Calculations on the point defect Nb_La in rhombohedral perovskite LaAlO₃ with DFT-HSE06 yield a distance between Nb and its nearest neighbor O in the +2 charge state of 1.99 Å, a displacement of Nb from the lattice site in charge state +2 of 0.57 Å, a distance between Nb and its nearest neighbor O in the +1 charge state of 2.07 Å, a displacement of Nb from the lattice site in charge state +1 of 0.81 Å, a distance between Nb and its nearest neighbor O in the 0 charge state of 2.10 Å and a displacement of Nb from the lattice site in charge state 0 of 0.78 Å.
Calculations on the point defect Nb_Zr in zircon-type ZrSiO₄ with DD-RSH-CAM yield a distance between Nb and its nearest neighbor O in the +1 charge state of 2.05 Å, a displacement of Nb from the lattice site in charge state +1 of 0.00 Å, a distance between Nb and its nearest neighbor O in the 0 charge state of 2.14 Å and a displacement of Nb from the lattice site in charge state 0 of 0.00 Å.